{"compound": "amorphous SiO2 surface with an OH density of 4.1 nm⁻²", "system": "reaction [C2F3O2]* + MoCl5 → Cl* + [C2F3O2]MoCl4 at a full inhibitor layer of CF3COOH (bound by CF3COOH + OH* → C2O2F3* + H2O; 3.4 per nm²), 1.45 nm² cell, gas at 10 Pa", "method": "transition-state theory on rev-vdW-DF2//r2SCAN+rVV10", "remark": "not checked against measurements; one patch of a glass that a learned potential made; the slab has a lower form; with estimated vibrations", "Arrhenius activation energy of the reaction from the adsorbed state at 400 °C [eV]": 1.82, "log10 of the rate constant from the adsorbed state in s⁻¹ at 400 °C": -0.4, "log10 of the reverse rate constant in s⁻¹ at 400 °C": 4.1, "base-10 logarithm of the reactive sticking coefficient, 400 °C": -14.8}